zircon-type ZrSiO<sub>4</sub>, substitutional Cd impurity at the Zr site | r2SCAN (remark: this charge state isn't settled) | Bader charge of the Cd atom (defect charge +1): 1.46 e